InAu8Mg2 (Immm) by r²SCAN => Au 5d electron count per atom (filled states) 9.8, Au 5d-band center vs. EF (occupied states) -4.60 eV, In 5s electron count per atom (filled states) 1.3, In 5s-band center vs. EF (occupied states) -6.50 eV, In 5p electron count per atom (filled states) 2.7, In 5p-band center vs. EF (occupied states) -3.98 eV
AuIr2La5 (I4/mcm) by r²SCAN => Au 5d electron count per atom (filled states) 9.6, Au 5d-band center vs. EF (occupied states) -4.68 eV
Al4AgRhY2 (Amm2) by r²SCAN => Al 3p electron count per atom (filled states) 2.3, Al 3p-band center vs. EF (occupied states) -2.75 eV
CsFeSe2O8 (P-3m1) by r2SCAN+U => O 2p electron count per atom (filled states) 5.0, DOS-weighted average of E − E_VBM over occupied O 2p states -2.18 eV
GaCo4Sr2Si3 (P4mm) by r²SCAN => Co 3d electron count per atom (filled states) 8.1, Co 3d-band center vs. EF (occupied states) -1.83 eV, Ga 4s electron count per atom (filled states) 1.4, Ga 4s-band center vs. EF (occupied states) -6.43 eV, Ga 4p electron count per atom (filled states) 2.5, Ga 4p-band center vs. EF (occupied states) -2.37 eV
Zn2CaSr2Ge2 (R-3m) by r2SCAN+rVV10 => Zn 3d electron count per atom (filled states) 10, Zn 3d-band center vs. EF (occupied states) -7.78 eV, Ge 4s electron count per atom (filled states) 1.7, Ge 4s-band center vs. EF (occupied states) -8.73 eV, Ge 4p electron count per atom (filled states) 4.3, Ge 4p-band center vs. EF (occupied states) -2.43 eV
Ga4Pd8La (I4/mmm) by r²SCAN => La 5d electron count per atom (filled states) 2.0, La 5d-band center vs. EF (occupied states) -3.15 eV, La 4f electron count per atom (filled states) 0.2, La 4f-band center vs. EF (occupied states) -2.34 eV, Pd 4d electron count per atom (filled states) 9.3, Pd 4d-band center vs. EF (occupied states) -3.12 eV
C6H8BrNO (P21/c) by r2SCAN+rVV10 => N 2p electron count per atom (filled states) 3.9, DOS-weighted average of E − E_VBM over occupied N 2p states -8.14 eV, Br 4p electron count per atom (filled states) 5.7, DOS-weighted average of E − E_VBM over occupied Br 4p states -0.97 eV
Ag3Li3P2S8 (P1) by r²SCAN => Ag 4d electron count per atom (filled states) 9.8, DOS-weighted average of E − E_VBM over occupied Ag 4d states -2.85 eV, P 3p electron count per atom (filled states) 2.8, S 3p electron count per atom (filled states) 4.8, DOS-weighted average of E − E_VBM over occupied S 3p states -2.77 eV
Cu4CaAs2 (R-3m) by r²SCAN => Cu 3d electron count per atom (filled states) 9.8, Cu 3d-band center vs. EF (occupied states) -3.22 eV, As 4s electron count per atom (filled states) 1.7, As 4s-band center vs. EF (occupied states) -11.74 eV, As 4p electron count per atom (filled states) 4.5, As 4p-band center vs. EF (occupied states) -3.81 eV
Tl4OSe (P21/m) by r2SCAN+rVV10 => Tl 6s electron count per atom (filled states) 1.7, DOS-weighted average of E − E_VBM over occupied Tl 6s states -5.02 eV, Tl 6p electron count per atom (filled states) 1.0, DOS-weighted average of E − E_VBM over occupied Tl 6p states -3.25 eV, O 2p electron count per atom (filled states) 4.9, DOS-weighted average of E − E_VBM over occupied O 2p states -3.13 eV
UTlSe3 (C2/m) by r2SCAN+rVV10 => Se 4p electron count per atom (filled states) 4.3, DOS-weighted average of E − E_VBM over occupied Se 4p states -2.18 eV
Ta3B2As (P63/mmc) by r²SCAN => Ta 5d electron count per atom (filled states) 3.9, Ta 5d-band center vs. EF (occupied states) -3.39 eV, B 2p electron count per atom (filled states) 2.6, B 2p-band center vs. EF (occupied states) -3.29 eV, As 4s electron count per atom (filled states) 1.5, As 4s-band center vs. EF (occupied states) -11.94 eV
Pd3Sr5 (I4/mcm) by r²SCAN => Pd 4d electron count per atom (filled states) 9.7, Pd 4d-band center vs. EF (occupied states) -2.66 eV
Ru2Lu5O12 (C2/m) by r²SCAN => Lu 5d electron count per atom (filled states) 1.2, DOS-weighted average of E − E_VBM over occupied Lu 5d states -3.68 eV, Lu 4f electron count per atom (filled states) 14, DOS-weighted average of E − E_VBM over occupied Lu 4f states -2.73 eV, Ru 4d electron count per atom (filled states) 5.8, DOS-weighted average of E − E_VBM over occupied Ru 4d states -4.61 eV
Mg3Ta6O11 (P-3m1) by r²SCAN => Ta 5d electron count per atom (filled states) 3.2, DOS-weighted average of E − E_VBM over occupied Ta 5d states -3.38 eV, O 2p electron count per atom (filled states) 5.1, DOS-weighted average of E − E_VBM over occupied O 2p states -5.71 eV